Computed values

α-MoSi2 in I4/mmm, Be on Mo's site by PBEsol (remark: not checked against measurements) -> lowest principal value of the elastic dipole (positive if it expands the crystal) -4.9 eV, middle principal value of the elastic dipole (positive if it expands the crystal) 0.5 eV, highest principal value of the elastic dipole (positive if it expands the crystal) 0.5 eV
silicon (Si), point defect Zr_i, global-minimum configuration found for each charge state by r2SCAN (remark: the spin is unsure) -> lowest principal value of the elastic dipole (positive if it expands the crystal) (charge 0) 7.8 eV, middle principal value of the elastic dipole (positive if it expands the crystal) (charge 0) 8.4 eV, highest principal value of the elastic dipole (positive if it expands the crystal) (charge 0) 8.4 eV
fluorite-type CoSi2 in Fm-3m, Re on Co's site by RPBE (remark: not checked against measurements) -> lowest principal value of the elastic dipole (positive if it expands the crystal) 5.4 eV, middle principal value of the elastic dipole (positive if it expands the crystal) 11.8 eV, highest principal value of the elastic dipole (positive if it expands the crystal) 14.2 eV
monoclinic HfO2 in P21/c, interstitial F, in the lowest form on its migration path by HSE06 (remark: not checked against measurements) -> lowest principal value of the elastic dipole (positive if it expands the crystal) (charge -1, Fermi level at the valence band top) 1.7 eV, middle principal value of the elastic dipole (positive if it expands the crystal) (charge -1, Fermi level at the valence band top) 3.5 eV, highest principal value of the elastic dipole (positive if it expands the crystal) (charge -1, Fermi level at the valence band top) 6.2 eV
rutile germanium dioxide, nearest-neighbor V_Ge–As_Ge pair, global-minimum configuration found for each charge state by DD-r²SCAN (remark: not checked against measurements) -> lowest principal value of the elastic dipole (positive if it expands the crystal) (charge -3, Fermi level at the valence band top) 3.3 eV, middle principal value of the elastic dipole (positive if it expands the crystal) (charge -3, Fermi level at the valence band top) 9.0 eV, highest principal value of the elastic dipole (positive if it expands the crystal) (charge -3, Fermi level at the valence band top) 13.0 eV
gallium nitride (GaN), point defect Ru_Ga, global-minimum configuration found for each charge state by HSE06 (remark: not checked against measurements) -> lowest principal value of the elastic dipole (positive if it expands the crystal) (charge +1, Fermi level at the valence band top) 0.9 eV, middle principal value of the elastic dipole (positive if it expands the crystal) (charge +1, Fermi level at the valence band top) 4.6 eV, highest principal value of the elastic dipole (positive if it expands the crystal) (charge +1, Fermi level at the valence band top) 4.6 eV
monoclinic zirconia in P2_1/c, point defect In_i, lowest-energy state along the hop path by PBEsol (remark: a rival form or path lies close; not checked against measurements) -> lowest principal value of the elastic dipole (positive if it expands the crystal) (charge +1, Fermi level at the valence band top) 9.5 eV, middle principal value of the elastic dipole (positive if it expands the crystal) (charge +1, Fermi level at the valence band top) 19.8 eV, highest principal value of the elastic dipole (positive if it expands the crystal) (charge +1, Fermi level at the valence band top) 25.8 eV
ruthenium (Ru), pair made of a Ru vacancy and substitutional vanadium, lowest-energy state along the hop path by PBEsol (remark: a rival form or path lies close; this method missed its lab check) -> lowest principal value of the elastic dipole (positive if it expands the crystal) -9.9 eV, middle principal value of the elastic dipole (positive if it expands the crystal) -9.8 eV, highest principal value of the elastic dipole (positive if it expands the crystal) -9.5 eV
sinoite (disilicon dinitride oxide), point defect Zn_Si, global-minimum configuration found for each charge state by DD-r²SCAN (remark: the supercell may bias an open shell's anisotropy; not checked against measurements) -> lowest principal value of the elastic dipole (positive if it expands the crystal) (charge 0) 4.5 eV, middle principal value of the elastic dipole (positive if it expands the crystal) (charge 0) 10.2 eV, highest principal value of the elastic dipole (positive if it expands the crystal) (charge 0) 11.5 eV
wurtzite AlN in P63mc, Zn on Al's site next to a vacancy of N, in its lowest form at each charge by DD-r²SCAN (remark: not checked against measurements) -> lowest principal value of the elastic dipole (positive if it expands the crystal) (charge +1, Fermi level at the valence band top) 3.6 eV, middle principal value of the elastic dipole (positive if it expands the crystal) (charge +1, Fermi level at the valence band top) 4.8 eV, highest principal value of the elastic dipole (positive if it expands the crystal) (charge +1, Fermi level at the valence band top) 13.2 eV
α-quartz silica in P3_221, nearest-neighbor V_O–F_O pair, global-minimum configuration found for each charge state by r2SCAN (remark: not checked against measurements) -> lowest principal value of the elastic dipole (positive if it expands the crystal) (charge +1, Fermi level at the valence band top) -9.8 eV, middle principal value of the elastic dipole (positive if it expands the crystal) (charge +1, Fermi level at the valence band top) -0.2 eV, highest principal value of the elastic dipole (positive if it expands the crystal) (charge +1, Fermi level at the valence band top) 0.9 eV
monoclinic HZO (HfZrO4) in Pc, point defect Rh_Hf, chemically ordered alloy, most stable configuration at every charge state by r2SCAN (remark: not checked against measurements) -> lowest principal value of the elastic dipole (positive if it expands the crystal) (charge -1, Fermi level at the valence band top) -1.4 eV, middle principal value of the elastic dipole (positive if it expands the crystal) (charge -1, Fermi level at the valence band top) 0.4 eV, highest principal value of the elastic dipole (positive if it expands the crystal) (charge -1, Fermi level at the valence band top) 6.6 eV